Calculated properties

Within HSE06@PBE, α-arsenic tritelluride is found to have a theoretical band gap of 0.83 eV. In the lab, it shows a band gap of 1.0 eV (298 K).

A (100) slab of orthorhombic HfZrO4 (HZO) in No. 59 (film thickness 3.6 Å) was studied in HSE06@PBE, where its theoretical band gap equals 5.53 eV.

trigonal TiSiC2 in No. 156 was studied in DFT-PBE, where its lowest optical phonon at the zone centre (negative if imaginary) equals 89.76 cm⁻¹.

HfTiSe4 in P-3m1 was studied in LAK (remark: doubtful: it includes the strain energy of another functional's geometry), where its formation energy equals -1.31 eV/atom.